1. PuNiC2 (plutonium nickel carbide) in Amm2, #38, (010) slab, 4.5 Å thick layer: rVV10 workfunction 3.84 eV